Computed values

[PBE-D4] Cu2(bicyclopentanedicarboxylate)(fumarate)(dabco): binding of CF4 = 19.6 kJ/mol, binding of NF3 = 17.9 kJ/mol, largest sphere that fits = 6.82 Å, largest sphere that passes = 3.5 Å